DFT results

InAlAs2 in Cm was studied in DFT-PBEsol, where its electron effective mass equals 0.05 electron masses. MgCoO2 in #31 was studied in DFT-PBE (remark: not the ground state), where its formation energy equals -1.61 eV per atom. Na7LiB4O10 in P1 was studied in DFT-PBE (remark: doubtful), where its hole mass (harmonic mean over directions) equals 6.719 m_e. CoCrSi2 (100) in #4 (4.6 Å film) was studied in MACE-MPA-0 (machine-learned potential), where its surface energy equals 2.31 J/m². Within DFT-PBE, RuCoSi2 (110) in #123 (8.2 Å film) is found to have a mean distance to the nearest neighbour of 2.378 Å, a distance between the film's outermost nuclei of 6.234 Å and a shortest distance between two atoms of 2.273 Å. Within vdW-DF-C09, RuCuAl4 (100) in #97 (12.0 Å film) (remark: doubtful: it includes the strain energy of another functional's geometry) is found to have a surface energy of 2.01 J/m². Pt3NiSiGe3 in #6 was studied in PET-OMat-S (machine-learned potential), where its shear modulus (Hill average) equals 48.01 GPa and its Young's modulus (Hill average) equals 129.5 GPa. Co_{Pt} in FePtNi6 in #123 (1 in 4) was studied in DFT-PBEsol, where its density of states within about 0.4 eV of the Fermi level equals 1.193 states/eV per atom, its spin polarisation near the Fermi level equals -53.00 %, its net spin moment of the cell equals 28.77 μB and its largest spin moment on one atom equals 2.829 μB. Within DFT-PBEsol, Al3InB2N6 in #1 is found to have a mean distance from B to its 4 nearest neighbours of 1.611 Å. A sheet of BiSbTe3 in R3m (1 layer) was studied in r²SCAN+D3(BJ) (remark: doubtful), where its electron affinity equals 4.29 eV. Neutral B_{i} in c-boron phosphide (54-atom cell, B-rich) was studied in PET-OMat-S (machine-learned potential), where its formation energy equals 5.28 eV. Al_{Ni} in nickel oxide in #166 (1 in 14) was studied in DFT-PBEsol (remark: doubtful: the moment doesn't fit the electron count, so bands are partly filled on this k-mesh), where its net spin moment of the cell equals 1.604 μB and its largest spin moment on one atom equals 1.258 μB. Within DFT-PBE, WAlAs (110) in #107 (11.6 Å film) is found to have a work function of 4.08 eV. Within DFT-PBE, RhCo2Ni2 in Immm (remark: doubtful: it includes the strain energy of another functional's geometry) is found to have a formation energy of 0.05 eV per atom. Within PBE+D3(BJ), InGaSeTe in #160 (remark: without LO-TO splitting) is found to have a highest zone-center phonon of 246 cm⁻¹. Within DFT-PBEsol, a neutral Zn interstitial in Ba2ZnO3 in C2/c (24-atom cell, from the pure elements) (remark: doubtful) is found to have a formation energy of 3.58 eV. Within DFT (LDA), P_{Si} (site 1 of 7) in GeSi7 in #6 (1 in 28) (remark: doubtful: it includes the strain energy of another functional's geometry) is found to have a substitution energy of 0.23 eV. Pd_{Au} in AuAg3 in #194 (1 in 6) was studied in DFT-PBE (remark: doubtful), where its density of states within about 0.4 eV of the Fermi level equals 0.247 states/eV per atom. Within PET-OMat-S (machine-learned potential), MgCo2 (10-10) in #194 (12.3 Å film) is found to have a surface energy of 1.57 J/m². Within rev-vdW-DF2, SnSi2Ge3 (11-20) in #156 (8.1 Å film, hydrogen-capped) is found to have an electron affinity of 3.54 eV. The (001) surface of C in Ia-3 (4.5 Å film, hydrogen-capped) was studied in non-SCC DFTB+LJ (tight binding), where its computed smallest direct gap equals 6.113 eV. Experiment gives bulk C (diamond, Fd-3m) a smallest direct gap of 7.12 eV (single crystal, 133 K, reflectance). Within DFT-PBE, ZrFePdSi2 (100) in #119 (5.8 Å film) (remark: doubtful) is found to have a computed band gap of 0.00 eV. Within PBE+D3, Te2Se (100) in #5 (14.4 Å film) is found to have a surface energy of 0.33 J/m². The (111) surface of Mo in Im-3m (7.3 Å film) was studied in DFT-PBE, where its surface energy equals 3.10 J/m². When Mo (Im-3m) is measured, the mean surface energy is 1.96 J/m² (solid at melting point).